DFT results

Formula, Space group, Case, Functional, Remark, Result
HT-TiPtGe(001) surface, -, thickness t = 3.7 Å, PBEsol+DMFT, -, calculated band gap 0.00 eV
Sr2CaTaO6, C2/m, -, DFT (r2SCAN), -, mean Sr–neighbor distance (12 nearest neighbors) 2.974 Å
NpFe2Ge2, I4/mmm, -, rev-vdW-DF2, "doubtful: the run may have ended in a false, metastable or unconverged electronic or spin state", average DOS within approximately ±0.2 eV of the Fermi level 2.761 states/eV per atom; maximum site-projected spin moment 0.000 μ_B
MgTiPd, P4/nmm, "V_{Mg}[0], 54 atoms/cell", DFT-PBEsol, -, average DOS within approximately ±0.4 eV of the Fermi level 0.581 states/eV per atom
MgV4AlC2(11-20) surface, P-6m2, thickness t = 4.4 Å, DFT-PBEsol, -, average DOS within approximately ±0.2 eV of the Fermi level 0.669 states/eV per atom
Sr7Au3, P6_3mc, "V_{Sr}[0] (site 3 of 3), 40 atoms/cell", DFT (r2SCAN), -, largest displacement magnitude among host-lattice atoms 0.287 Å
InGa2Te3, Cm, -, r2SCAN+rVV10, -, volume per atom 32.2 A^3/atom
SnGe2Se2Te(110) surface, Cmc2_1, thickness t = 5.7 Å, HSEsol, -, calculated band gap 1.33 eV
Sr2Pd4P3, I-4m2, -, DFT-PBEsol, -, frequency of the lowest Γ-point optical mode (negative values denote imaginary frequencies) 74.02 cm^-1
Ga5AlP6, Pmm2, "V_{P}[0] (site 3 of 4), supercell size: 24 atoms, reference: pure elements", SCAN+rVV10, doubtful: it includes the strain energy of another functional's geometry, defect formation energy 3.83 eV
SrCa2Zn2Ga2, R-3m, "(11-20) surface, 9.0 Å film", DFT-PBEsol, -, average DOS within approximately ±0.2 eV of the Fermi level 0.492 states/eV per atom
YPd2ZnGa2(11-20) surface, P-3m1, thickness t = 4.3 Å, hybrid DFT (HSE06), -, calculated band gap 0.00 eV
Hf2Ta3Si4, P21/c, -, GAM, -, average DOS within approximately ±0.4 eV of the Fermi level 0.353 states/eV per atom
RuOsTe4, P2/m, -, DFT (r2SCAN), -, minimum interatomic distance 2.640 Å
Hf2NbC3(10-10) surface, P-3m1, thickness t = 11.1 Å, vdW-DF3-opt2, -, vacuum work function 3.98 eV
HfPtNiZn, I-4m2, "(100) surface, 7.9 Å film", HSEsol, doubtful: it includes the strain energy of another functional's geometry, specific surface energy 2.15 J/m²